At the BEEF-vdW on rev-vdW-DF2 geometries level, an ordered monolayer of the carboxylic acid C5H10O2 (R-COOH → RCOO* + ½ H2, R = butyl) on unmodified cobalt (0001) (coverage 4.76 molecules nm⁻², 1 per surface cell) (remark: not checked against measurements) shows a per-molecule reaction energy ΔE_r (from the uncoated surface and gaseous reactant, ΔE_r < 0 favorable) of -1.00 eV and a work function of the bare surface of 5.14 eV.

At the DFT-HSE06 level, polar o-ZrO₂ with 3.12% of the cations replaced by Ba and 1.56% of the O sites left vacant as compensation (fully relaxed, single Zr₃₁BaO₆₃ SQS) (remark: not checked against measurements) shows a tr(ε_∞)/3 of 4.65.

At the a collision-limit estimate on r2SCAN-D4//PBE0-D3(BJ) level, the gas-phase reaction W(CO)5(PMe3) → W(CO)5 + PMe3 (remark: not checked against measurements) shows a log10(k∞,max/s⁻¹) at 200 °C of -5.9, a log10(k∞,max/s⁻¹) at 300 °C of -1.6 and a log10(k∞,max/s⁻¹) at 400 °C of 1.3.

According to PBE0-D3(BJ), the gas-phase reaction AlMe2(NiPr2) → AlHMe2 + iPrN=CMe2 has a size of the imaginary frequency along the reaction coordinate at the transition state of 488 1/cm, an internuclear distance of the partially broken C-H bond in the activated complex of 1.810 Å, an internuclear distance of the partially broken Al-N bond in the activated complex of 1.987 Å and a transition-state Al-H bond length (bond being formed) of 1.686 Å.

According to LDA + Landauer transport, a symmetric Σ5 [001] tilt grain boundary on the (310) plane of CsCl-type NiAl containing Co in place of Al (solute coverage of 3.86 nm⁻²) (remark: the same calculation in r2SCAN missed its lab check on pure metals' clean boundaries; the functionals differ widely on the added resistance; what a magnetic solute adds depends strongly on the functional; may not be converged) has a ΔRA relative to the clean boundary of 0.128 fΩ m², a resistance–area product (RA) of 0.678 fΩ m², an average probability of electron reflection of 40.6 % and an areal Landauer conductance of 0.5987 ×10¹⁵ S/m².

According to rev-vdW-DF2//r2SCAN+rVV10, the reaction [C2H5S]* + Hf(NMe2)4 → NMe2* + [C2H5S]Hf(NMe2)3 (Hf(NMe2)4 = tetrakis(dimethylamido)hafnium) at a full inhibitor layer of ethanethiol (bound by EtSH + OH* → C2H5S* + H2O; 3.3 per nm²), less one molecule per cell, on amorphous HfO₂ surface with an OH density of 6.7 nm⁻² (A = 1.19 nm² per cell) (remark: not checked against measurements; in the adsorbed product the ligand only bridges to the surface; one patch of a glass that a learned potential made) has a ΔE_rxn (separated reactants → adsorbed products) of -0.81 eV.

According to LAK on r2SCAN geometries, an O atom (bonded to 1 In, 1 Ga and 2 Zn; to 1 In, 1 Ga and 1 Zn without the defect; 2.51 Å from the defect) at an O vacancy holding one H (charge -1; as H on metal; the missing O was bonded to 3 In and 1 Zn; nearest metals In at 2.1 Å, Zn at 2.3 Å, In at 2.5 Å, In at 2.8 Å and Ga at 3.0 Å) in amorphous InGaZnO4 (remark: such values missed their lab check; a learned potential made the glass; it may ionize in a larger cell; metals trap two of the electrons, and in HSE06 such forms are almost never as stable as charge +1; includes a lasting rearrangement of the glass) has an oxygen-17 quadrupolar coupling C_Q of 2.90 MHz.

At the RPBE level, Ru-substituting Cl at the [001] symmetric tilt Σ5 (210) grain boundary in CsCl-type RuAl (solute concentration at the boundary of 1 atom/1.19 nm²) (remark: not checked against measurements) shows a ΔW_sep per solute atom (Rice-Wang), solute at the most stable site of either fracture surface, negative for embrittlement of -3.24 eV.

According to rev-vdW-DF2, Ta(NH₂)(HF)F₃* → Ta(NH₂)F₃* + HF* on TaN(101̄1) (ε phase, N-term.) (remark: freeing the products takes more than this barrier; a reactant or product has no intact minimum) has a tantalum-fluorine distance in the activated complex (bond being broken) of 3.50 Å, a ν‡ (magnitude of the imaginary frequency, fixed slab) of 28 1/cm, a q_ads(TS), net Bader charge of -0.65 e and a ΔE_ZPE‡ for the forward reaction of -0.01 eV.

According to rev-vdW-DF2, CO₂ adsorbed on Rh(111) already carrying 6.0 O adatoms per square nanometre (in-plane cell area 1.01 nm²) has a d_max(O-C) within the adsorbate of 1.18 Å.

According to PBEsol ΔSCF on r2SCAN+rVV10 geometries, a C atom (bonded to H and 2 O, and to O of the surface) of intact adsorbed HCOOH on clean (1̄11) face of ZrO₂ in the monoclinic phase (adsorbate coverage of 0.75 per nm²) (remark: not checked against measurements; at best metastable, as a reacted form is lower) has an E_B(C 1s) − E_B(C 1s of gaseous HCOOH, site bonded to H and 2 O) of -1.26 eV.

According to HSE06 on r2SCAN geometries, an O atom (neighbours In at 2.17 Å (which has 6 O), In at 2.20 Å (3 O), In at 2.23 Å (6 O), In at 2.34 Å (6 O); 3.5 Å from the defect) at an O vacancy (charge 0; the missing O was bonded to 3 In; nearest metals In at 1.7 Å, In at 1.8 Å, In at 2.8 Å, In at 3.3 Å and In at 3.7 Å) in a-InZnO (In:Zn = 2:1) (remark: such values missed their lab check; a learned potential made the glass) has an oxygen-17 quadrupolar coupling C_Q of -2.76 MHz and an electric-field-gradient (EFG) asymmetry η of 0.74.

According to r2SCAN+rVV10//rev-vdW-DF2, the surface reaction N(CH₃)₂(ads) + N₂H₄(ads) → HN(CH₃)₂(ads) + NH₂NH(ads) on Mo(321) (remark: the same calculation in rev-vdW-DF2 missed its lab check; a much lower path may exist) has an E_a relative to separately adsorbed reactants of 1.26 eV.

According to scalar-relativistic r2SCAN, the Ne + Ir system (two neutral atoms in free space) (lowest state found, referenced to the free atoms) (remark: not checked against measurements; lacks spin-orbit coupling, which matters here) has a pair potential V(r) at r = 0.9 Å of 133.2 eV, a pair potential V(r) at r = 1 Å of 83.73 eV, a pair potential V(r) at r = 1.1 Å of 52.43 eV, a pair potential V(r) at r = 1.2 Å of 32.67 eV, a pair potential V(r) at r = 1.3 Å of 20.38 eV and a pair potential V(r) at r = 1.4 Å of 12.85 eV.

According to r2SCAN+rVV10, the reaction Zr* + 4 F* + 2 HI(g) → Zr vacancy + ZrF2I2(g) + 2 HF(g) at a top Zr atom (originally bonded to 6 F) on (100)-oriented β-ZrF₄ surface (surface area of 1.54 nm² per cell) (remark: this method missed its lab check on which materials etch) has a net reaction energy per atom removed of 4.05 eV.

At the PBE0-D3(BJ) level, the gas-phase reaction Cu(nacnac)(py) → Cu(nacnac) + pyridine (nacnac: N,N'-dimethyl-2,4-pentanediiminato, py: pyridine) (remark: this method missed its lab check) shows a BDE_298 of 93.6 kJ mol⁻¹ and a ΔrS(298 K, 1 bar) of 159 J/(mol K).

According to transition-state theory on optB88-vdW//r2SCAN+rVV10, the reaction NH2* + AcOH → OAc* + NH3 (AcOH = acetic acid) on amorphous Si₃N₄ with surface densities of 4.3 NH₂ and 4.3 NH per nm² (1.16 nm² surface unit cell, gas-phase pressure of 10 Pa) (remark: r2SCAN+rVV10 missed its lab check on sticking probabilities; an unconfirmed saddle; its edge-sharing tetrahedra may be unusually reactive; one patch of a glass that a learned potential made; the slab has a lower form; with estimated vibrations) has a log10 of the net turnover frequency in s⁻¹ at 150 °C, neglecting competing reactions of 1.4, a log10 of the net turnover frequency in s⁻¹ at 250 °C, neglecting competing reactions of 1.0, a log10 of the net turnover frequency in s⁻¹ at 350 °C, neglecting competing reactions of 0.8 and a log10 of the net turnover frequency in s⁻¹ at 450 °C, neglecting competing reactions of 0.6.

At the PBEsol on HSE06 geometries level, an O vacancy (charge 0; 2.1 Å into the amorphous SiO2 from the interface; nearest its centre are Si at 1.3 Å, Si at 1.4 Å and O at 2.1 Å) in a stack of orthorhombic Hf₀.₅Zr₀.₅O₂(100)/amorphous SiO₂ stack (remark: atoms' shifts narrowly missed their lab check; one small model of the interface; the alloy is an ordered stand-in) shows a defect-induced O 1s BE shift in the initial-state approximation (one atom, 2.8 Å from the defect center) of -0.01 eV, a defect-induced Si 2p BE shift in the initial-state approximation (one atom, 3.8 Å from the defect center) of 0.24 eV, an initial-state ΔBE(Si 2p) due to the defect (single atom, lower ΔBE of 2 site types 4.0 Å from defect center) of 0.05 eV, a defect-induced Si 2p XPS binding energy shift in the initial-state approximation for the one atom of the higher-valued of 2 types located 4.0 Å from the center of the defect of 0.11 eV, an initial-state ΔBE(Zr 3d) due to the defect (single atom, lower ΔBE of 2 site types 4.1 Å from defect center) of -0.03 eV and a defect-induced Zr 3d XPS binding energy shift in the initial-state approximation for the one atom of the higher-valued of 2 types located 4.1 Å from the center of the defect of 0.07 eV.

At the RPBE level, the Σ19 (32-50)[0001] symmetric tilt grain boundary in hcp Ru (remark: the same calculation in r2SCAN missed its lab check; a lower structure may exist) shows a grain boundary formation energy of 1.511 J/m².

At the PBE0-D3(BJ)//ωB97X-D3(BJ) level, the gas-phase dissociative ionization e⁻ + NEt2 → NEt⁺ (rearranged) + C2H5 + 2 e⁻ (parent molecule: diethylaminyl radical) (remark: not checked against measurements) shows a 0 K thermochemical limit for the reaction of 9.97 eV.

At the r2SCAN+rVV10 on rev-vdW-DF2 geometries level, an ordered monolayer of the thiol C18H38S (R-SH → RS* + ½ H2, R = octadecyl) on unmodified copper (100) (coverage 4.51 molecules nm⁻², 2 per surface cell) (remark: not checked against measurements) shows a work function of the bare surface of 4.65 eV.

At the DFT-HSE06 level, near-interface trivalent silicon (two Si back bonds, one O back bond), ZrO₂/SiO₂ bilayer on Si(001) (top interface SiO₂/Si(001), no. 1, 0.6 Å on the Si side) (remark: one site in one model; one charge is only metastable; this method failed its lab check) shows a vertical transition level relative to the Si valence band maximum, q = -1 → 0 of 0.90 eV, an energy gained by relaxing the defect in charge state 0 from the geometry of charge state -1 of 0.45 eV and a configuration coordinate displacement ΔQ for the 0/-1 transition of 2.6 amu^½ Å.

According to RPBE//r2SCAN+rVV10, the reaction F* + H* → HF(g) (recombinative desorption) at an atom of a step's edge and a top atom bonded to it (C-F and Si-H) on otherwise H-covered 4H-SiC(0001) with bilayer steps (2.62 nm² cell) (remark: not checked against measurements) has a ΔE_rxn (separated products) of 0.95 eV, an energy change of reaction up to the adsorbed products of 0.58 eV and an E_des (product) of 0.37 eV.

At the r2SCAN+rVV10 level, CF₄ adsorbed on Si(111)-(1×1)-H with monolayer H termination of the top Si atoms (molecular adsorbate, areal density 0.87 nm⁻²) shows a closest-contact distance between adsorbate F and surface H atoms not bonded to each other of 2.83 Å and a largest change in carbon-fluorine bond length on adsorption of -0.001 Å.